Computed values

Task: estimate the r2SCAN+rVV10 result for PdCdCsBr6 (C2).
Answer: magnetisation 0.036 T

Q: What does r²SCAN give for Tc2Ba6ON6 (R-3)?
A: The magnetisation is 0.071 T and the spin polarisation at Fermi level is 98 %.

Q: What does r²SCAN give for V2GdRb3O8 (P-3m1)?
A: The magnetisation is 0.33 T.

Q: What does r²SCAN give for AlPtRhNi (I-4m2)?
A: The magnetisation is 0.32 T and the spin polarisation at Fermi level is -51 %.